Calculated properties

| Crystal | Space group | Case | Method | Result |
|---|---|---|---|---|
| BePb2SSe2 | P-3m1, No. 164 | - | TM | density of states within about 0.2 eV of the Fermi energy 0.085 states/eV per atom |
| Zr4LiCu | Cmmm, No. 65 | - | DFT-PBEsol | density of states within about 0.2 eV of the Fermi energy 0.618 states/eV per atom; Hill-averaged shear modulus GH 45.29 GPa; VRH Young's modulus 116.9 GPa; Poisson's ratio νH in the Hill approximation 0.291; polycrystalline P-wave velocity 4.935 km/s; speed of sound (shear waves, polycrystal) 2.681 km/s |
| BaCu2AlS4 | I-42m, No. 121 | - | MS-PBEl | density of states within about 0.2 eV of the Fermi energy 0.477 states/eV per atom |
| NbAl | Fd-3m, No. 227 | - | vdW-DF2 | density of states within about 0.2 eV of the Fermi energy 0.769 states/eV per atom; average band velocity magnitude at EF 3.875 10⁵ m/s |
| WGeSi | P-62m | - | vdW-DF3-opt1 | density of states within about 0.2 eV of the Fermi energy 0.570 states/eV per atom |
| YIn2Ga2 | I4/mmm, No. 139 | - | WC | density of states within about 0.2 eV of the Fermi energy 0.381 states/eV per atom |
| ZrAgCd2 | P4/mmm, No. 123 | - | LAK | density of states within about 0.2 eV of the Fermi energy 0.988 states/eV per atom; average band velocity magnitude at EF 3.671 10⁵ m/s |
| TiPt3 | I4/mmm, No. 139 | - | DFT-PBEsol | density of states within about 0.2 eV of the Fermi energy 0.608 states/eV per atom; average band velocity magnitude at EF 3.429 10⁵ m/s |
| Ti2Ge | P4/nmm, No. 129 | - | vdW-DF-cx | density of states within about 0.2 eV of the Fermi energy 0.892 states/eV per atom |
| CdCuSb2 | Amm2, No. 38 | - | DFT (r2SCAN) | density of states within about 0.2 eV of the Fermi energy 0.314 states/eV per atom; average band velocity magnitude at EF 10.51 10⁵ m/s; intraband plasma frequency ωp (isotropic average) 6.516 eV; ρ0λ averaged over transport directions 13.79 10⁻¹⁶ Ω m² |
| MgZnSi | F-43m, No. 216 | - | r2SCAN+rVV10 | density of states within about 0.2 eV of the Fermi energy 0.138 states/eV per atom |
| hexagonal VSi2 | - | - | DFT (r2SCAN) | density of states within about 0.2 eV of the Fermi energy 0.545 states/eV per atom |
| CuAl2 | P2/m | - | hybrid DFT (HSE06) | density of states within about 0.2 eV of the Fermi energy 0.260 states/eV per atom |
| HgGeSb2 | R-3m, No. 166 | on the lattice of InGeSb2 | DFT (LDA) | density of states within about 0.2 eV of the Fermi energy 0.507 states/eV per atom; average band velocity magnitude at EF 10.05 10⁵ m/s |
| ScZr2MgN | P4/mmm, No. 123 | +0.8% biaxial strain in the (001) plane | MGGAC | density of states within about 0.2 eV of the Fermi energy 0.440 states/eV per atom |
| CaMg4Ge3 | P4/mmm, No. 123 | - | hybrid DFT (HSE06) | density of states within about 0.2 eV of the Fermi energy 0.121 states/eV per atom |
| SrPdCd4 | P-6m2, No. 187 | - | HISS+SOC | density of states within about 0.2 eV of the Fermi energy 0.423 states/eV per atom |
| PtRhCu2 | Fm-3m | - | WC | density of states within about 0.2 eV of the Fermi energy 1.671 states/eV per atom; average band velocity magnitude at EF 2.216 10⁵ m/s; spin polarisation in the vicinity of the Fermi level -15.59 %; largest on-site spin moment 0.341 μ_B |
| Ti3Mo2Cu | P4/mmm, No. 123 | - | hybrid DFT (HSE06) | density of states within about 0.2 eV of the Fermi energy 0.749 states/eV per atom; single-crystal elastic constant C11 230.6 GPa; single-crystal elastic constant C12 122.0 GPa; single-crystal elastic constant C13 105.2 GPa; single-crystal elastic constant C33 226.7 GPa; single-crystal elastic constant C44 -59.89 GPa |
| Hf3C2N | P-3m1, No. 164 | +3.6% shear strain between [0001] and [1-100] | r2SCAN+SOC | density of states within about 0.2 eV of the Fermi energy 0.148 states/eV per atom; E(ε) − E(0) 9.916 meV per atom; tangential stress 7.401 GPa |
| Cs | R-3m, No. 166 | - | r2SCAN+SOC | density of states within about 0.2 eV of the Fermi energy 1.167 states/eV per atom; average band velocity magnitude at EF 6.207 10⁵ m/s; intraband plasma frequency ωp (isotropic average) 3.146 eV; in-plane Drude plasma frequency 3.145 eV; Drude ħω_p (c-axis component) 3.149 eV; ρ0λ averaged over transport directions 31.52 10⁻¹⁶ Ω m² |
| Pd8Te | I4/mmm, No. 139 | +2% uniaxial strain along [001] | hybrid DFT (HSE06) | density of states within about 0.2 eV of the Fermi energy 0.560 states/eV per atom; E(ε) − E(0) 1.692 meV per atom; stress along the uniaxial loading direction (positive for tension) 1.871 GPa |
| Mo2Cu3Ag3 | Amm2 | on the lattice of Mo2Ru3Ag3 | DFT (r2SCAN) | density of states within about 0.2 eV of the Fermi energy 0.893 states/eV per atom |
| Zr4AlC2As | P-6m2, No. 187 | on the lattice of Zr4SnC2As | HSE03 | density of states within about 0.2 eV of the Fermi energy 0.405 states/eV per atom |